MoSiO5 (P4/n) by DFT-r2SCAN => heat of formation -2.44 eV per atom
orthorhombic Ti3B2 (Cmcm) by DFT-r2SCAN => heat of formation -0.59 eV per atom